First-principles data

Task: estimate the HSE06 with spin–orbit coupling result for mobile holes (h⁺) in orthorhombic Rb2LiAlBi2 in Ibam, No. 72.
Answer: maximum PF/τ at 300 K 5.7 ×10¹⁰ W/(m K² s), maximum PF/τ at 600 K 9.6 ×10¹⁰ W/(m K² s) and maximum PF/τ at 900 K 13 ×10¹⁰ W/(m K² s)

Task: estimate the r2SCAN result for monoclinic Ba2Cu2ZrS5 in C2/m, No. 12 (at 300 K).
Answer: median mean free path of heat-carrying phonons 17 nm, median phonon group velocity (heat-carrying modes) 2.2 km s⁻¹ and median lifetime of heat-carrying phonons 8.1 ps

Task: estimate the r2SCAN+rVV10 result for triclinic TeSe in P1, No. 1 (at 600 K).
Answer: wavenumber below which vibrational modes carry 50% of the heat current 29 cm^-1 and wavenumber below which vibrational modes carry 90% of the heat current 54 cm^-1

Task: estimate the HSE06 with spin–orbit coupling result for mobile holes (h⁺) in orthorhombic ordered Ba1.5Sr0.5Si in Pmc2_1, No. 26.
Answer: peak thermoelectric power factor per relaxation time at 300 K for a thermopower magnitude of 100 μV/K or more 4.7 ×10¹⁰ W/(m K² s)